Computed values

compound  symmetry  case  functional  volume per atom [Å³ per atom]
Al6ON3  P3m1  -  DFT-r2SCAN  11.8
Co6SiP2  I4/mmm  -  r²SCAN+rVV10  11.3
TiAg5Hg  P4mm  non-spin-polarized  DFT-r2SCAN  17.6
Cu2Zn3S4  P63/mmc  -  r²SCAN+rVV10  17.8
GeN  R-3m  -  DFT-r2SCAN  13.5
K16LiCaV8Mn6H48  Fm-3m  -  r²SCAN+rVV10  12.2
MnFe6In3GaTiO18  P312  -  r²SCAN+U  11.3
MnMoO(PO4)  C2/c  -  DFT-r2SCAN  12.1
MgPtSn2  P3m1  -  DFT-r2SCAN  24.4
KNiO2  I-42d  -  DFT-r2SCAN  14.7
MgAg4Bi2  P42/mnm  -  r²SCAN+rVV10  22.4
HfNb2O5  P-1  -  DFT-r2SCAN  13.8
CaZn2O3  Amm2  -  DFT-r2SCAN  12.5
Ru2SiO6  P42/mnm  -  DFT-r2SCAN  9.6
NiVTeS3  P3m1  -  r²SCAN+rVV10  18.6
ScSnSbS5  P21/m  -  r²SCAN+rVV10  23.9
TeS5  C2  -  r²SCAN+rVV10  25.9
YMo2N5  C2/c  -  r²SCAN+rVV10  10.7
BaHgGe2O6  P-1  non-spin-polarized  DFT-r2SCAN  15.3
Ge2WO5  P21/c  -  DFT-r2SCAN  12.0
Li4TaO4  I4/m  -  DFT-r2SCAN  10.6
CuPdO2  Pmna  -  r²SCAN+U  11.6
Mo3Mn  P4/nmm  -  DFT-r2SCAN  15.2
PtGaSi2  R-3m  -  DFT-r2SCAN  17.8